triclinic Zr₁₀NbW (P1̄, triclinic); optB88-vdW; density of electronic states g(E) within roughly 0.4 eV on either side of the Fermi level 1.428 states/eV per atom
Cd2LaNi (Cmcm); DFT (PBEsol); average volume per atom 20.9 Å³ per atom
trigonal ZrMo₂S₈ (P3̄m1, trigonal); GLLB-SC; CBM effective mass 0.73 m₀
CuAlTe2 (I-42d), +1.6% uniaxial strain along [100], other dimensions held; hybrid DFT (HSE06); calculated lowest direct bandgap 2.128 eV; strain energy per atom 1.384 meV/atom; σ (uniaxial, tension positive) 1.081 GPa [experiment: unstrained CuAlTe2 (I-42d): band gap = 2.06 eV]